crystal, symmetry, case, method, result, experiment
In₃Au₄, I4/mmm, -, r2SCAN, width of hyperbolic range 0.00 eV; mean interband ε2 from 800 to 2500 nm 70, -
HfPdAuZn, F-43m, -, r2SCAN, permittivity at 633 nm (ε1) -6.5; permittivity at 633 nm (ε2) 5.9, -
InNb₄C₂S, P6̄m2, -, r2SCAN, field gradient Vzz (In) -22.3 ×10²¹ V/m²; field gradient's asymmetry (In) 0.00; quadrupole coupling size (In) 416 MHz; highest NQR line (In) 69.3 MHz; field gradient Vzz (C) 0.35 ×10²¹ V/m²; field gradient's asymmetry (C) 0.00, -
BaCuCmO2(BO3), P4bm, -, HSE06, computed band gap 2.81 eV, -
AlCu₂Ac, R3̄m, -, r2SCAN, resistivity times mean free path along worst axis 17.5 ×10⁻¹⁶ Ω m², -
BaAgSn, P63/mmc, -, r2SCAN, permittivity at 633 nm (ε1) -6.1; permittivity at 633 nm (ε2) 9.3, -
BiAlSe, P21/m, -, r2SCAN+rVV10 shifted to the HSE06 gap, refractive index at long wavelengths 3.09; electronic permittivity 9.55; refractive index at 589 nm 3.58; birefringence at long wavelengths 0.434; birefringence at 589 nm 0.380; onset of direct absorption at 1 per μm 1.15 eV, -
PtNbTi₂N, P4/mmm, -, r2SCAN, absorption of a small sphere in water (400 to 700 nm) 15 μm²/μm³; absorption of a small sphere in water (700 to 1350 nm) 4.7 μm²/μm³, -
Al₂AsSe₄, P4/nnc, -, r2SCAN+rVV10, distance to the next valence band 0.00 eV, -
NpO(AsO4), C2/c, 237Np Mössbauer spectrum, r2SCAN, isomer shift against NpAl2 (Np) -35 mm/s, -
Ni₂Zr₂P₃, C2/m, -, r2SCAN, elastic constant (C46) -13.0 GPa, -
Ir₄ZrY₃, P4/mmm, -, r2SCAN, states at Fermi level with spin-orbit coupling 0.43 per eV per atom; cohesive energy with spin-orbit coupling 6.29 eV/atom, -
Rb3SnSb3, Cm, -, r2SCAN+rVV10, states at the Fermi level 0.017 per eV per atom, -
BiIn₂Ba₅, I4/mcm, -, r2SCAN, magnetic moment 0.27 μB/atom, -
Rb₂Si₂O₅, C2/c, -, r2SCAN, formation energy -2.72 eV/atom, Rb2Si2O5 (phase not stated): formation enthalpy -2.8307 eV/atom (298 K)
Pd₃Li₄KF₁₂, Im3̄, -, HSE06, computed band gap 0.00 eV, -
C₁₀H₇ClO, Pna2₁, -, r2SCAN+rVV10, volume 10.0 Å³/atom, -
Zn₂Pt₂Mg, P4/mbm, -, r2SCAN, field gradient Vzz (Mg) 0.88 ×10²¹ V/m²; field gradient's asymmetry (Mg) 0.00; quadrupole coupling size (Mg) 4.23 MHz; highest NQR line (Mg) 1.27 MHz; field gradient Vzz (Zn) -3.68 ×10²¹ V/m²; field gradient's asymmetry (Zn) 0.19, -
PbBa₂B₆O₁₂, R3̄, -, r2SCAN, volume 13.4 Å³/atom, -
Ag₄Pd₃Y₂, C2/m, -, r2SCAN, wavelength (dip in reflectance) 610 nm; reflectance (dip in reflectance) 41 %, -
Ga₂AgRhSc₄, R3̄m, -, r2SCAN, resistivity times mean free path along worst axis 17.6 ×10⁻¹⁶ Ω m², -
In₂V₃HfC₂, P3m1, -, r2SCAN, magnetic moment 0.00 μB/atom, -
MoIn₂Ra₃O₉, P3̄m1, -, r2SCAN + SOC, valence spin splitting 0.00 meV; valence spin splitting coefficient α 0.00 eV Å; conduction spin splitting 0.00 meV; conduction spin splitting coefficient α 0.00 eV Å, -
Sc2HfVO6, R3, -, r2SCAN+U, elastic constant (C11) 303 GPa; elastic constant (C12) 154 GPa; elastic constant (C13) 121 GPa; elastic constant (C33) 252 GPa; elastic constant (C44) 87.0 GPa; elastic constant (C14) 0.8 GPa, -